Calculations on CaIn₂Ni in Cmcm with r²SCAN yield an average Bader volume of Ca of 14.4 Å^3, an average Bader volume of Ni of 18.9 Å^3 and an average Bader volume of In of 26.0 Å^3.

With r²SCAN, we obtain for Cu₃Si₂Sr in C2/m an average Bader volume of Sr of 18.5 Å^3, an average Bader volume of Cu of 14.2 Å^3 and an average Bader volume of Si of 19.5 Å^3.

With r²SCAN, we obtain for Zn14GaAl in P4/mmm an average Bader volume of Zn of 14.7 Å^3, an average Bader volume of Ga of 16.4 Å^3 and an average Bader volume of Al of 12.8 Å^3.

Calculations on CaIn₉Mg₂ in P4/mmm with r²SCAN yield an average Bader volume of Ca of 14.6 Å^3, an average Bader volume of Mg of 8.3 Å^3 and an average Bader volume of In of 29.6 Å^3.

Calculations on C₁₄H₁₆CuF₆N₈O₆S₂ in P1̄ with r2SCAN+rVV10 yield an average Bader volume of F of 14.8 Å^3.

With r²SCAN, we obtain for Hf₂Sc₃ in C2/c an average Bader volume of Sc of 14.8 Å^3 and an average Bader volume of Hf of 36.5 Å^3.

Calculations on B₂MnRh₅Sc₂ in P4/mbm with r²SCAN yield an average Bader volume of Sc of 9.8 Å^3, an average Bader volume of Mn of 11.1 Å^3, an average Bader volume of Rh of 17.4 Å^3 and an average Bader volume of B of 7.4 Å^3.

Calculations on Ga₂LaPd₂ in P4/nmm with r²SCAN yield an average Bader volume of La of 22.1 Å^3, an average Bader volume of Pd of 21.8 Å^3 and an average Bader volume of Ga of 16.2 Å^3.

Calculations on GaGe₅LaMn₆ in Amm2 with r²SCAN yield an average Bader volume of La of 20.1 Å^3, an average Bader volume of Mn of 13.0 Å^3, an average Bader volume of Ga of 17.1 Å^3 and an average Bader volume of Ge of 20.1 Å^3.

Calculations on Ca3MgU2N6 in C2/m with r²SCAN yield an average Bader volume of Ca of 12.1 Å^3, an average Bader volume of Mg of 5.5 Å^3, an average Bader volume of U of 16.2 Å^3 and an average Bader volume of N of 16.2 Å^3.

Calculations on CaCo₈La₃P₈ in P4/mmm with r²SCAN yield an average Bader volume of Ca of 12.0 Å^3, an average Bader volume of La of 20.9 Å^3, an average Bader volume of Co of 11.5 Å^3 and an average Bader volume of P of 17.9 Å^3.

Calculations on NiO₆PbSi₂ in C2/c with r2SCAN+U yield an average Bader volume of Pb of 19.4 Å^3, an average Bader volume of Ni of 9.0 Å^3, an average Bader volume of Si of 2.8 Å^3 and an average Bader volume of O of 13.9 Å^3.

With r²SCAN, we obtain for Ge₃La₅N₉ in Aea2 an average Bader volume of La of 19.4 Å^3, an average Bader volume of Ge of 9.0 Å^3 and an average Bader volume of N of 15.3 Å^3.

Calculations on BiCaO₆Te in P3̄1c with r²SCAN yield an average Bader volume of Ca of 12.7 Å^3, an average Bader volume of Bi of 16.0 Å^3, an average Bader volume of Te of 8.6 Å^3 and an average Bader volume of O of 15.3 Å^3.

With r²SCAN, we obtain for Y3Mg9Ag2 in Immm an average Bader volume of Y of 21.4 Å^3, an average Bader volume of Mg of 19.3 Å^3 and an average Bader volume of Ag of 44.7 Å^3.

With r²SCAN, we obtain for In₂LaZn in Cmcm an average Bader volume of La of 24.7 Å^3, an average Bader volume of Zn of 20.2 Å^3 and an average Bader volume of In of 27.2 Å^3.